First-principles data

Calculations on SrP (P-62m) with r²SCAN+rVV10 (remark: without LO-TO splitting) yield a maximum zone-center phonon frequency (no LO-TO splitting) of 429 cm^-1.
With r²SCAN+rVV10, we obtain for hexagonal antiperovskite Ba3SbN (T = 300 K) a median group velocity of heat-carrying phonons along the direction of highest thermal conductivity of 2.3 km/s and a median phonon lifetime (heat-carrying modes, κ_max direction) of 3.5 ps.
With DFT-r2SCAN, we obtain for MgRh2SnO6 (R3) a highest electromechanical coupling k² in the thickness-shear mode of 1.8 %, a max. e31,f (clamped film) of 0.55 C/m2 and a highest figure of merit for piezoelectric energy harvesting of 2.9 GPa.
With DFT-HSE06, we obtain for SrAg2GeSe2S2 (C2) an optical permittivity ε_opt of 6.16, an index of refraction of 2.48, a birefringence δ of 0.253, a reflectance in the transparent region below the gap of 0.181 and an electronic polarisability of 29.2 Å³ per formula unit.